[MPB, on r²SCAN with the gap of HSE06] YAgZnTe3 (R3m): least pitch of two waveguides at 1550 nm = 1293 nm
[MPB, on r²SCAN with the gap of HSE06] CuGaGeSiAs2P2 (P1): least pitch of two waveguides at 1550 nm = 956 nm
[MPB, on r²SCAN+rVV10 with the gap of HSE06] 1T-stannic selenide (P-3m1): least pitch of two waveguides at 1550 nm = 1147 nm
[MPB, on r²SCAN with the gap of HSE06] GeMoN2S (P3m1): least pitch of two waveguides at 1550 nm = 1140 nm